half-Heusler MgAuSn (F-43m) / PBEsol+SOC / phonon cutoff energy 28 meV